DFT results

When (100) cleavage with Pd replacing Cu atoms at the fracture plane in copper (Cu) (space group Fm3̄m, cubic) (1 Pd per 4 primitive in-plane unit cells (planar density 3.92 × 10¹⁴ cm⁻²), electrically neutral cell, fracture plane between layers initially 1.79 Å apart) is calculated with RPBE on rescaled r2SCAN geometries (remark: the same calculation in r2SCAN missed its lab check), the change in relaxed work of separation per Pd atom (bulk-to-surface segregation energy, negative if embrittling) is -0.03 eV and the relaxed (W_sep − W_sep,pure)/W_sep,pure is -0.8 %.